- hexagonal Ge$_{2}$Sb$_{2}$Te$_{5}$, valence-band holes: r2SCAN+SOC (remark: The undoped crystal's own electrons and holes change the coefficient by 10 μV/K or more up to 10¹⁹ per cm³ at 300 K, up to 10²⁰ at 600 K and up to 10²⁰ at 900 K, and the second set's often at heavier doping and lower temperature too. Those values, of which some even have their sign reversed, hang on the gap, and on giving electrons and holes the same relaxation time. r2SCAN usually makes a gap too narrow) Seebeck coefficient at 900 K (doping 1e+18 per cm³) -9 μV/K, Seebeck coefficient at 900 K (doping 1e+19 per cm³) -4 μV/K, Seebeck coefficient at 900 K (doping 1e+21 per cm³) 47 μV/K
- Na5NpO6 (C2/m), electrons: HSE06+SOC (remark: The electrons are so heavy that they may hop rather than move in bands, which the calculation assumes) Seebeck coefficient at 900 K (doping 1e+18 per cm³) -826 μV/K, Seebeck coefficient at 900 K (doping 1e+19 per cm³) -628 μV/K, Seebeck coefficient at 900 K (doping 1e+20 per cm³) -429 μV/K, Seebeck coefficient at 900 K (doping 1e+21 per cm³) -226 μV/K